First-principles data

Within r2SCAN meta-GGA, UIn3 [Pm-3m] is found to have a K0 of 69 GPa.